First-principles data

- SrYIr4 (F-43m), neutral Ir-on-Y antisite, 24-atom cell, from the pure elements: PBEsol defect formation energy 4.80 eV
- Y₂GaSnGe (P2₁/m, no. 11), V_Ga⁰ defect, 30-site supercell, all Δμ = 0 relative to the elemental phases: HSE06 (remark: doubtful: it includes the strain energy of another functional's geometry) defect formation energy 1.04 eV